At the r2SCAN+rVV10 level, the reaction Si-O + NH3 → Si-NH2 + H-O of one molecule with one Si-O bond in porous organosilicate glass (SiCOH) with two methyl groups to three Si (modelled as Si27C18O45H54) (at one 1.62 Å bond picked as typical, with the attacked Si bonded to 3 O and 1 C, and the leaving O to 2 Si at an angle of 141° to the bond, in the product) (remark: the glass is a bond-switching model) shows a d(Si–O) between the attacked and leaving atoms of 3.33 Å, a Si(attacked)–N(molecule) distance of 1.72 Å, a distance between the attacking molecule's nitrogen and the transferring hydrogen of 1.78 Å and a distance between the leaving O and the transferred H of 0.99 Å.
At the r2SCAN+rVV10 level, the reaction Si-O + HBr → Si-Br + H-O of one molecule with one Si-O bond in phosphosilicate glass with one P to eight Si (modelled as Si32P4O74) (at one 1.63 Å bond picked for a low transition state, with the attacked Si bonded to 4 O, and the leaving O to 2 Si at an angle of 126° to the bond, in the product) (remark: the glass is a bond-switching model; the attacked bond doesn't fully break) shows a d(Si–O) between the attacked and leaving atoms of 2.02 Å, a Si(attacked)–Br(molecule) distance of 2.31 Å, a distance between the attacking molecule's bromine and the transferring hydrogen of 2.45 Å and a distance between the leaving O and the transferred H of 0.97 Å.